Computed values

According to rVV10, H2 S3 Se1 Y2 [Pm] has a bulk modulus B of 30 GPa.